DFT results

Formula	Symmetry	Case	Functional	Work function [eV]
rhombohedral B2Fe7Sc3	R-3m	(11-26) surface	r²SCAN	3.8